Calculated properties

Formula  Space group  System  measured  Theory  Remark  Result
monoclinic AuCu3Sn4 intermetallic  C2/m  -  -  PBE  -  formation energy per atom -0.07 eV per atom
Li2TaNbS6  R3  -  -  PBE  without LO-TO splitting  top zone-centre optical mode 442 cm⁻¹
monoclinic calcium manganese oxide CaMn2O4  C2/c  -  CaMn2O4 (orthorhombic, Pbcm): ordered moment = 3.6 μB (for Mn, 4.2 K)  PBE  -  orientationally averaged effective hole mass (harmonic average) 1.874 m0; maximum local spin moment 3.484 Bohr magnetons
monoclinic FeMoPSb  Pm  -  -  vdW-DF-C09  -  DOS within ~0.2 eV of EF 0.820 states/eV per atom; spin polarization near the Fermi level -23.77 %; maximum local spin moment 0.778 Bohr magnetons
VPt2Se6  P-3m1  -  -  PBE+D3(BJ)  -  net magnetization 0.15 μ_B/atom
PtS2 (platinum disulfide)  -  two-dimensional crystal, +1.2% biaxial strain in its plane  -  PET-MAD-S 1.6+D3(BJ) (machine-learned potential)  -  energy relative to the unstrained structure 3.339 meV per atom; avg. in-plane σ2D (tension > 0) 1.215 N/m
orthorhombic AsGe2Sn  Pmm2  -  -  PBEsol  -  a 5.361 Å; b-axis length 5.383 Å; length of lattice vector c 2.887 Å; density 6.755 g/cc; nearest-neighbor distance averaged over all atoms 2.756 Å; smallest first-neighbour distance of germanium 2.733 Å
NbS2Cl2  C2/m  -1.6% uniaxial strain along [100]  -  r2SCAN+D3(BJ)  -  electron effective mass 2.15 m0
tetragonal AlNbO4 (aluminum niobate)  P-421m  -  -  r2SCAN  doubtful: it includes the strain energy of another functional's geometry  formation energy per atom -2.88 eV per atom
tetragonal strontium lanthanum indium oxide SrLaInO4  I4mm  -  -  PBEsol  -  electron effective mass 0.70 m0
monoclinic ZrTiO4 (zirconium titanate)  Cm  -  -  PBEsol  doubtful  orientationally averaged effective hole mass (harmonic average) 4.830 m0
monoclinic zirconium chromium oxide ZrCrO5  Pm  -  -  PBEsol  -  formation energy per atom -2.25 eV per atom
In2B2P3As  Pmm2  +0.75% biaxial strain in the (100) plane  -  PET-OMat-S (machine-learned potential)  -  volume 18.8 Å³ per atom
hexagonal Li3As (lithium arsenide)  P63/mmc  -  -  PBEsol  -  computed minimum direct band gap 1.730 eV
paratellurite (tellurium dioxide)  -  +3% biaxial strain in the (100) plane, other dimensions held  -  PBEsol  doubtful  orientationally averaged effective hole mass (harmonic average) 3.836 m0
cubic BaO6SrTiZr  F-43m  at 5 GPa  -  SevenNet-0 (machine-learned potential)  -  volume 13.4 Å³ per atom